hexagonal Mg6ZnIn2 (10-10) surface (space group P-62m), 21.0-Å-thick slab by HSE → calculated E_g 0.00 eV
Ba2SiS5 (space group Cm) by HSE → calculated E_g 2.53 eV